| Formula | Space group | Case | Theory | Remark | Result |
|---|---|---|---|---|---|
| a-SiO2 (4.1 OH/nm²) | - | band of the O-H stretch of OH bonded to Si (one mode per cell) at the reacting site after the step O-H* + (O)2Hf(C5H5)(NMe2)* → (O)3Hf(C5H5)* + HNMe2 (earlier: HfCp(NMe2)3 binds at O-H and loses NMe2 as HNMe2, then the grafted group loses NMe2 as HNMe2 to another O-H), 1.5 nm² surface cell | DFT (PBEsol) | not checked against measurements; one small patch, and a learned potential made the glass; the product may have lower forms | infrared intensity (per cell, field normal to the surface) 0.6 km/mol |
| O/Mo(110) (2×1), θ = 0.5 ML, threefold-hollow adsorption | - | one impact of a neutral 35 eV Ar atom, normal incidence, aimed 0.1 Å from the highest Mo atom, on a line passing 1.77 Å from an O 1.1 Å above the top and 1.78 Å from an O 1.1 Å above the top, slab at 0 K | r²SCAN+rVV10 on r²SCAN geometries | not checked against measurements; one trajectory, not a mean | lasting energy change (of the relaxed slab and whatever left it, at rest, over the untouched slab and the free projectile) 0.43 eV |
| carbon on the oxygen site with added hydrogen near the interface of a-HfO2 on a-InGaZnO4 | - | depth in a-InGaZnO4 = 0.9 Å, relative to interface 1 | hybrid DFT (HSE06) | one site in one model; includes a wider rearrangement of the stack; an unsure charge correction; not checked against measurements | binding energy (positive if bound) relative to a free H atom (charge +4 before and after) 1.48 eV; binding energy (positive if bound) relative to a free H atom (charge +3 before and after) 3.47 eV; binding energy (positive if bound) relative to a free H atom (Fermi level at the CBM of amorphous InGaZnO4) 2.22 eV |
| bare (111)-oriented nickel surface | - | N atom (in H3N2; bonded to H and N, and to 2 Ni of the surface) of the adsorbed product of the step N2H4 → NHNH2* + H* (N2H4 dissociates at a bond to H), θ = 1.20 nm⁻² | r²SCAN on r²SCAN+rVV10 geometries | the product may have lower forms | Bader charge of N (ground state) -0.79 e; Bader charge of N (with the core hole, counting its charge) -0.85 e; adsorbate's gain of Bader electrons with the core hole (which overstates the charge transfer) 0.63 |
| reaction W((CH3)3CN)2(N(CH3)2)2(g) + 2 Zn(C2H5)2(g) → W(s) + 2 Zn(g) + 2 CH3C(CH2)CH3(g) + 4 C2H4(g) + 4 HCN(g) + 7 H2(g) | - | - | r²SCAN+rVV10//rev-vdW-DF2 | this method missed its lab check, putting depositions too far uphill | electronic reaction energy 15.51 eV; reaction free energy with each gas at 1 bar (200 °C) 3.02 eV; reaction free energy with each gas at 1 bar (300 °C) 0.85 eV; reaction free energy with each gas at 1 bar (400 °C) -1.34 eV |
| gaseous MoF5(hmds) | - | name: (bis(trimethylsilyl)amido)pentafluoromolybdenum | B2GP-PLYP-D3(BJ)//ωB97X-D3(BJ) | not checked against measurements | vertical ionization energy 10.32 eV; vertical electron affinity 2.65 eV; adiabatic electron affinity 3.35 eV; anion vertical detachment energy 3.73 eV |
| GaAs (gallium arsenide) | - | B substitutional on Ga neighboring a Ga-on-As antisite defect (B_Ga–Ga_As), charge +1, spin 1/2, about Cs symmetry, nucleus: Ga with 1 B at 2.09 Å and 2 Ga at 2.57 Å, part of the defect and with the most spin | hybrid DFT (HSE06) | probably depends on the cell's size; the isotropic part lacks core polarization | principal ⁶⁹Ga hyperfine value (smallest in size) 69.1 MHz; principal ⁶⁹Ga hyperfine value (middle in size) -154 MHz; principal ⁶⁹Ga hyperfine value (largest in size) -171 MHz |
| Si(001) surface covered with Si4O5N2 | - | Si dangling bond (backed by three Si, a model of the Pb1 centre) near the interface, 1.0 Å into the Si from interface 2, total charge 0, reaction: Si• + H2 → Si-H + H | r²SCAN+rVV10 | one path at one site in one model; the same calculation in HSE06 missed its lab check | reaction energy from separated reactants to separated products 1.29 eV |
| AlN with dual cation substitution by Ca (4.17%) and Ge (4.17%) in the layered-hexagonal (h-BN-type) phase, layers held planar | - | stress-free, Al44Ca2Ge2N48 SQS supercell, one configuration | r²SCAN+rVV10 | - | mean Bader charge of Al 2.52 e; mean Bader charge of Ca 1.38 e; mean Bader charge of Ge 2.12 e; mean Bader charge of N -2.46 e |
| cubic (B1) ZnO with 8.33% Li on the cation sublattice and 4.17% compensating vacancies on the O sublattice | - | stress-free, Zn44Li4O46 SQS supercell, one configuration | r²SCAN+rVV10 | not checked against measurements | lattice constant a 4.246 Å |
| layered hexagonal (held flat) Al0.67Sc0.33N with Y on 16.7% of the cation sites | - | clamped to the wurtzite phase's (0001) plane at -1% biaxial strain, one quasi-random Al24Sc16Y8N48 cell | DFT-LDA | not checked against measurements | lattice constant a 3.358 Å; lattice constant c 4.545 Å |
| SiHF2(SiH3) + NH2OH → SiHF2(ONH2) + SiH4 (in water) | - | 1 M in pure H2O, no dissociation, no explicit solvent waters | ωB97M-V/C-PCM//B3LYP-D4 | checked against only a few measurements | Gibbs energy of reaction at 25 °C -118.8 kJ/mol |
| Int2 (SiF3-NHCH3 + H3PO4, Si–N cleavage, SiCN cluster model, aq.) | - | 3 further explicit waters, etchant at 1 mol/L, associative path; at this point: adduct | ωB97M-V/SMD//B3LYP-D4 | - | Si-N Wiberg bond order (bond to the leaving group) 0.47; intrinsic atomic orbital charge on the central Si 2.02 e; intrinsic atomic orbital charge on the leaving N -0.64 e; Si-O Wiberg bond order (new bond) 0.65 |
| AlN(0001), with three F for every four top Al atoms, after replacing 3.0 N per nm² by 3 F each | - | 1.00 nm² supercell | r²SCAN+rVV10 | a rebuilt layer, which a real surface needn't reach; from a provisional projection; the polar slab has an unscreened field | mean ICOHP of the intact back bonds to F, N before the modification (surface Al bonded to 1 F of the added atoms) -5.20 eV; mean ICOHP of the intact back bonds to F, N after the modification (surface Al bonded to 1 F of the added atoms) -5.40 eV |
| Cl-covered Ge(001)-2×1 | - | neutral Te atom on Ge's site, 1.28 nm² cell | rev-vdW-DF2//r²SCAN+rVV10 | r2SCAN+rVV10 missed its lab check | segregation energy from the ninth atomic layer to the top atomic layer, with that site's Cl gone to the gas as ½ Cl2 (negative if favourable) -0.24 eV |
| GaN(0001), with NH2 on three in four of the top Ga atoms and NH3 on the rest | - | etch step *Ga + *NH2 + HF(g) + HF(g) → *Ga-F + HF(g) + NH3(g) (HF turning NH2 into NH3, with a second HF as the proton's relay), 1.05 nm² cell | ωB97M-V//r²SCAN+rVV10 | not checked against measurements; includes a rearrangement after desorption; the polar slab has an unscreened field | desorption energy of both gaseous products -0.75 eV |
| ordered Ga0.5Al0.5Sb | P-4m2, tetragonal | interstitial W atom (W_i), atomically ordered alloy, each species in equilibrium with its pure elemental phase | hybrid DFT (HSE06) | a lower state may be missing; a hybrid suits this metal reservoir poorly; not checked against measurements | formation energy with Fermi level in mid gap 4.36 eV; most stable charge with Fermi level in mid gap 0.00 e; formation energy with Fermi level at valence band top (charge +2) 3.72 eV; formation energy with Fermi level at valence band top (charge +1) 3.83 eV; formation energy with Fermi level at valence band top (charge 0) 4.36 eV |
| reaction Cu(P(CH3)3)(Cp)* + O* → Cu(P(CH3)3)* + cyclo[CH(O)CHCHCHCH]* on Cu(111) | - | - | harmonic transition-state theory on optB88-vdW//rev-vdW-DF2 | the same calculation in rev-vdW-DF2 missed its lab check on barriers; only an estimate, as no saddle converged | log10 of the forward rate constant in s⁻¹ (200 °C, per site at unit coverages) 7.5; log10 of the forward rate constant in s⁻¹ (300 °C, per site at unit coverages) 8.3; log10 of the forward rate constant in s⁻¹ (400 °C, per site at unit coverages) 8.9; log10 of the backward rate constant in s⁻¹ (300 °C, per site at unit coverages) 13.0 |
| Ta2N | P-31m | dissolved Ir, rich limits set by the pure elements or spontaneous vacancies, ignoring other compounds | RPBE on r²SCAN geometries | the same calculation in r2SCAN missed its lab check | equilibrium activation energy of diffusion by Ta vacancies, from its most stable site (Ta-rich) 4.90 eV; equilibrium activation energy of diffusion by Ta vacancies, from its most stable site (N-rich) 3.72 eV |
| gas-phase reaction Al(CH3CH(CH3)O)(CH3)2 + SiF(OSiH3)3 → Al(CH3CH(CH3)O)(CH3)F + Si(CH3)(OSiH3)3 | - | second reactant: a molecular model of a fluoride; surface modeled: silica | transition-state theory with Eckart tunneling on ωB97M-V//ωB97X-D3(BJ) | not checked against measurements; a lower saddle may exist | log10 of the rate constant in cm³ molecule⁻¹ s⁻¹ (100 °C, high-pressure limit) -25.1; log10 of the rate constant in cm³ molecule⁻¹ s⁻¹ (200 °C, high-pressure limit) -23.6; log10 of the rate constant in cm³ molecule⁻¹ s⁻¹ (300 °C, high-pressure limit) -22.6; log10 of the rate constant in cm³ molecule⁻¹ s⁻¹ (400 °C, high-pressure limit) -21.9 |
| surface reaction SiH3Cl(a) → SiH3(a) + Cl(a) on the Si termination of tetragonal MoSi2(112) in the presence of 8.1 preadsorbed Cl atoms per nm² | - | supercell area of 1.24 nm² | harmonic transition-state theory on rev-vdW-DF2 | this method missed its lab check on clean surfaces' barriers; the layer has a lower arrangement that the search missed; the surface itself rearranges; may include a further rebuilding of the surface | log10 of the reaction probability per collision from the gas (300 °C, if the layer doesn't block it) -22.4 |
| Cl_O defect in a-In-Ga-Zn-O with a cation ratio of In:Ga:Zn = 1:1:2 | - | site-averaged | DFT (r2SCAN) | a learned potential made the glass; not checked against measurements; some of its traps are shallow in r2SCAN, and may ionise in a larger cell | transition level below conduction band (+1/-1) -1.10 eV |
| Al2Y intermetallic | Fd-3m, cubic | interstitial Y (Y_i) | DFT (PBEsol) | the same calculation in r2SCAN missed its lab check on diffusion in compounds; its lowest form is Y on Al's site plus Al interstitial; a lower path may exist | migration barrier counted from the lowest metastable state on its path 0.18 eV |
| a-InGaZnO (In:Ga:Zn = 1:3:6) | - | Zn atom (bonded to 3 O and 1 H; to 4 O without the defect; 1.67 Å from the defect) at an O vacancy holding two H (charge 0; as two H on metals; the missing O was bonded to 4 Zn; nearest metals Zn at 1.8 Å, Zn at 2.1 Å, Zn at 2.4 Å, Zn at 2.8 Å and Ga at 3.4 Å) | HSE06 on r²SCAN geometries | such values missed their lab check; a learned potential made the glass | quadrupole coupling C_Q of ⁶⁷Zn -10.5 MHz |
| Si–N bond cleavage by aqueous H2PO4⁻ in the silicon nitride cluster model Si(NH2)F2-N(SiH3)2 | - | with 3 extra explicit water molecules and 1 M etchant, via an associative route | ωB97M-V/C-PCM//B3LYP-D4 | this method missed its lab check; no saddle was found, so a constrained structure stands in for it | Gibbs energy of the first transition state relative to the separated reactants (Si-O forms, 25 °C) 30.8 kJ/mol |
| zinc blende Al0.67Sc0.33N with Ca on 8.33% of the cation sites and Si on 8.33% of the cation sites | - | stress-free, one quasi-random Al24Sc16Si4Ca4N48 cell | DFT (PBEsol) | not checked against measurements | lattice constant a 4.580 Å |
| Al(CH3)3 adsorbed on the Al-terminated Ni2Al3(10-11) surface | - | - | rev-vdW-DF2 | some starts fell apart, so it may be short-lived | shortest bond from adsorbate Al to surface Al 2.81 Å; shortest bond from adsorbate C to surface Al 2.14 Å; longest Al-C bond length within the adsorbate 2.26 Å |
| AuAl2 | Fm-3m | B trapped at a vacancy of Al | DFT (r2SCAN) | not checked against measurements; the lowest interstitial has a host atom off its site, which may take a high barrier to reach | log10 of the vacancies per host atom needed to trap half of the B (100 °C) -30.4; log10 of the vacancies per host atom needed to trap half of the B (400 °C) -17.0; log10 of the vacancies per host atom needed to trap half of the B (800 °C) -10.7 |
| β-Si3N4(0001) terminated with 6.0 NH2 and 6.0 NH groups per nm² | - | reaction Al-N-H* + Si2Cl6 → Al-N-Si(SiCl3)Cl2* + HCl (next cycle's ligand exchange; following N-H* + AlMe3 → N-AlMe2* + CH4 and then N-AlMe2* + NH3 → N-AlMe(NH2)* + CH4 and then N-AlMe(NH2)* + NH3 → N-Al(NH2)2* + CH4; the grafted Al is bonded to one N and two NH2 of the surface; SiCl3 = trichlorosilyl), cell area 1.50 nm² | HSE06-D3(BJ)//r²SCAN+rVV10 | not checked against measurements | adsorption energy before reaction (negative if bound) -1.88 eV; reaction energy (from the separated reactants to the separated products) -0.61 eV; reaction energy (from the separated reactants to the separated products, at the best site found) -1.11 eV; reaction energy (from the separated reactants to the adsorbed products, before desorption) -1.63 eV; desorption energy of the gaseous product 1.01 eV |
| HfZrO4 | Pc | Mg on Hf's site next to Sr on Hf's site, polar orthorhombic phase, Hf and Zr in alternate (001) planes, charge -1, spin 1/2, about C1 symmetry, nucleus: O with 2 Zr at 2.11 to 2.22 Å, 1 Hf at 2.18 Å, 1 Mg at 2.24 Å and 1 O at 2.40 Å, 3.14 Å from the atom with the most spin | hybrid DFT (HSE06) | this charge is never the stable one | isotropic ¹⁷O hyperfine coupling a -17.1 MHz; axial ¹⁷O hyperfine coupling b (A∥ = a + 2b) -11.4 MHz; net spin on the atom (in its Voronoi cell) 0.065 electrons; net s spin on the atom (in its PAW sphere) 0.003 electrons; net p spin on the atom (in its PAW sphere) 0.058 electrons |
| zircon-type hafnium silicate | - | migration of the Pt interstitial, path: the lowest for long-range travel along one line, charge 0 | DFT (r2SCAN) | not checked against measurements | migration barrier at a hydrostatic volume change of -1.5% 0.854 eV; migration barrier at a hydrostatic volume change of +1.5% 0.767 eV; migration barrier at -2% biaxial strain in the (001) plane 0.926 eV; migration barrier at +2% biaxial strain in the (001) plane 0.643 eV; migration barrier at -1% strain under uniaxial stress along [100] in the most favourable orientation 0.898 eV; migration barrier at +1% strain under uniaxial stress along [100] in the most favourable orientation 0.816 eV |
| amorphous Y2Si2O7 | - | one H2 molecule, at one cell's bottleneck, in a ring of 2 Y, 3 Si and 5 O atoms, centred 1.72 Å from the nearest atom of the undisturbed glass, closest contact H to O 2.18 Å | r²SCAN+rVV10 | not checked against measurements; a learned potential made the glass | barrier to permeation (highest point of the easiest path through the glass, relative to the free gas) 1.12 eV; barrier to diffusion (highest point of the easiest path through the glass, relative to the lowest site) 1.20 eV; zero-point correction to the barrier to permeation 0.17 eV |